DFT results

We ran r²SCAN on monoclinic Sn3Ta7O20 (space group Cc) (remark: the magnetic order is undecided) and found that its largest atomic moment is 0.10 μB, its magnetisation is 0.03 T, its size of the spin polarisation at Fermi level is 49 % and its lead of parallel spins over the best other order is 2.1 meV per magnetic atom. We ran r2SCAN+rVV10 on trigonal Gd2YO3ClF2 (space group P-3m1) and found that its bulk modulus is 69 GPa.